Simulation summary

Q: What does r²SCAN give for a neutral Y vacancy defect (site 1 of 2) in InSc2Y3N6 (P2/m, monoclinic) (24-atom cell) (remark: doubtful)?
A: The total spin magnetic moment of the cell is 2.999 μB.

Task: estimate the GGA-PBE result for the (11-20) facet of Al2CS (R3m, rhombohedral) (5.2 Å film).
Answer: ionization potential 4.40 eV

Q: What does LDA give for Al2In3As5 (Imm2, orthorhombic) (remark: doubtful: the gap is so narrow that the bands may be inverted)?
A: The electron effective mass is 0.03 m0.

Task: estimate the revPBE result for the (110) facet of BiCdS2Br (C2/m, monoclinic) (7.8 Å film).
Answer: computed band-gap energy 2.02 eV

Task: estimate the GGA-PBE result for CoCs3F6 (Fm-3m, cubic) (remark: not the ground state).
Answer: unit cell dimension a 9.583 Å, mass density 4.314 g/cm^3, average nearest-neighbor distance 2.335 Å and minimum interatomic distance 1.954 Å

Task: estimate the GGA-PBE result for a neutral N interstitial in Sc2InAlN4 (R-3m) (32-atom cell) (remark: doubtful).
Answer: total spin magnetic moment of the cell 0.124 μB and largest single-site spin moment (m_max) 0.049 μB

Task: estimate the PBE+D3(BJ) result for the neutral Li interstitial in Ga5BAs6 (P3m1, trigonal) (48-atom cell) (remark: doubtful).
Answer: total spin magnetic moment of the cell 0.991 μB

Task: estimate the HSE result for the (010) surface of Ge5SSe2Te2 (Cm) (4.0 Å film).
Answer: conduction band minimum below the vacuum level 3.83 eV